the gas-phase reaction BiBr → Bi + Br
functional: PBE0-D3(BJ)
remark: not checked against measurements; spin-orbit coupling is treated only roughly
bond dissociation enthalpy (BDE) at 298 K: 257.6 kJ mol⁻¹
entropy change of the reaction at 298 K and 1 bar: 96 J/(mol K)